DFT results

Compound  Space group  Case  Method  Remark  Result
orthorhombic AgAsISb  #26  -  SCAN  -  N(E) within ~0.4 eV of E_F 0.314 states/eV per atom
monoclinic C6Ta5Ti  #12  biaxial ε_∥ = -3%, (001) plane  DFT (PBEsol)  -  N(E) within ~0.4 eV of E_F 0.305 states/eV per atom; strain energy per atom 41.86 meV/atom; mean in-plane stress (negative in compression) -21.26 GPa
hexagonal ClNbP  #187  1.5 GPa  DFT (PBE)  -  N(E) within ~0.4 eV of E_F 0.626 states/eV per atom
tetragonal CoFe2Ni8Pd  #123  -  DFT (PBE)  -  N(E) within ~0.4 eV of E_F 1.036 states/eV per atom; spin polarisation near the Fermi level -62.73 %; largest atomic spin magnetic moment 2.880 μ_B
orthorhombic Si8Ti5Zr3  #25  6 GPa  DFT (r2SCAN)  -  N(E) within ~0.4 eV of E_F 0.503 states/eV per atom
hexagonal Co6Ge3NbSi3  #183  +1.5% shear, axes [0001] and [1-100]  DFT (PBE)  -  N(E) within ~0.4 eV of E_F 0.665 states/eV per atom
monoclinic Pt4SSeTe6  #6  -  r2SCAN+rVV10  -  N(E) within ~0.4 eV of E_F 0.349 states/eV per atom
monoclinic GeSSe  #5  -  revPBE+D3  doubtful  N(E) within ~0.4 eV of E_F 0.205 states/eV per atom
monoclinic S3Sn4Te5  #6  in the W4S3Te5 lattice  r2SCAN+D3(BJ)  -  N(E) within ~0.4 eV of E_F 0.355 states/eV per atom
monoclinic HgMgTe10  #12  -  PW91  -  N(E) within ~0.4 eV of E_F 0.323 states/eV per atom
tetragonal Bi2CaCu2O8Sr2  #139  -  LDA (VWN)  doubtful  N(E) within ~0.4 eV of E_F 0.166 states/eV per atom
monoclinic MoTe4W  #11  uniaxial strain ∥ [010]: -1.2%  r2SCAN+D3(BJ)  -  N(E) within ~0.4 eV of E_F 0.260 states/eV per atom; strain energy per atom 0.969 meV/atom; uniaxial normal stress (compression negative) -1.029 GPa
trigonal PbSi2  #156  -  DFT-LDA  -  N(E) within ~0.4 eV of E_F 0.239 states/eV per atom
monoclinic Cr3MoO8  #10  uniaxial strain ∥ [001]: -2.4%  revPBE  -  N(E) within ~0.4 eV of E_F 0.332 states/eV per atom; spin polarisation near the Fermi level 64.15 %; largest atomic spin magnetic moment 2.106 μ_B
orthorhombic MoReS2Te2  #44  biaxial ε_∥ = +2.4%, (001) plane  DFT-LDA  doubtful: the average over energy may be far from the value at the Fermi level itself, and can even change the other way  N(E) within ~0.4 eV of E_F 0.440 states/eV per atom
Y2CuGa8  P4/mmm  -0.5% uniaxial strain along [100]  DFT (r2SCAN)  -  N(E) within ~0.4 eV of E_F 0.350 states/eV per atom; strain energy per atom 0.136 meV/atom; uniaxial normal stress (compression negative) -0.553 GPa